Calculations on LiAlSnSiN4 [P21/c] with r2SCAN yield a ΔEf of -0.96 eV per atom.
With r2SCAN+rVV10, we obtain for Bi4RuMo [P2_12_12, #18] a ΔEf of 0.24 eV per atom.
With r2SCAN+D4, we obtain for Ra5Hg4As2 [P-3m1] a ΔEf of -0.76 eV per atom.
Calculations on Re2Mo3Ba3Cs2O20 [I-42d, #122] with r2SCAN yield a ΔEf of -2.46 eV per atom.